[GeF4(OH)(H2O)]⁻ + HF = [GeF5(H2O)]⁻ + H2O (aqueous) / DLPNO-CCSD(T)/CBS//B3LYP-D4 plus ωB97M-V/SMD solvation with no outer waters (remark: not checked against measurements, and ωB97M-V/SMD's mean absolute error on binding constants is 8.1 log units) / log10 of the equilibrium constant at 25 °C: 6.4
monoclinic HfO2 (P21/c), Pd on Hf's site, net spin 1 μB at charge -1 and 0 μB at charge -2, in a metastable form at charge -1 / DD-r2SCAN + one-dimensional multiphonon theory with HSE06 coupling (remark: a lower electronic state was found; the carrier changes its orbital on the way; the host also self-traps holes; from an extrapolated curve; other routes probably dominate; near or past the s-wave limit, so it only shows fast capture; depends on where the coupling is taken; such values missed their lab check badly, and real capture can be far faster) / direct multiphonon capture cross-section at 300 K (hole capture at charge -2): 2.1e-17 cm²
cubic indium(III) arsenide (No. 216), N_i center / r2SCAN+rVV10 / distance from the N atom to its nearest neighbour, As (charge +1): 1.80 Å / distance from the N atom to its nearest neighbour, As (charge 0): 1.79 Å
splitting of SiCl(CH3)2* into co-products SiClCH3* and CH3* on the (0001) face of ruthenium / RPBE//rev-vdW-DF2 / activation barrier from the adsorbed reactant: 0.47 eV
amorphous In-Ga-Zn oxide (In:Ga:Zn = 3:1:2), In atom (bonded to 5 O at 2.06 to 2.17 Å), defect-free, quenched sample 6 / LAK on r2SCAN geometries (remark: such values missed their lab check, which had only other elements; a learned potential made the glass) / quadrupole coupling C_Q of ¹¹⁵In: 113 MHz
AlIr (No. 221), Al_Ir-V_Ir pair / GGA-PBEsol (remark: the same calculation in r2SCAN missed its lab check on diffusion in compounds; pairs of vacancies form at almost no cost in this crystal) / effective formation energy (stoichiometric crystal at 300 °C): 2.98 eV
interstitial H near the interface of SiO2 on the polar faces of GaN, 5.0 Å into the GaN from interface 1, the Ga face, (0001), of GaN against SiO2, bonded to 1 N at charge +1, bonded to 3 Ga at charge -1 / HSE (remark: one site in one model) / net spin moment (charge state -1): 0.00 μB / length of the H atom's shortest bond, to Ga (charge state -1): 1.824 Å / intrinsic atomic orbital (IAO) charge of the H atom (charge state -1): -0.24 e
O⁻ production by DEA to gas-phase IrO(OH) with Ir(OH) as the neutral fragment / B2GP-PLYP-D3(BJ)//ωB97X-D3(BJ) (remark: not checked against measurements; includes a large, rough spin-orbit shift) / thermochemical threshold energy at 0 K: 4.78 eV